Simulation summary

Pd3Te2 (Ibam), (010) surface, 21.9 Å film | GGA-PBEsol | vacuum work function 4.58 eV
RaMnSbF (P4/nmm), (100) surface, 9.0 Å film | HSE (remark: not the ground state) | calculated energy gap 0.00 eV